Q: What does PBEsol give for WC-type TaC (P-6m2) (+3.38% shear strain between [11-20] and [1-100]) (remark: without LO-TO splitting)?
A: The highest Γ-point phonon frequency is 523 cm^-1.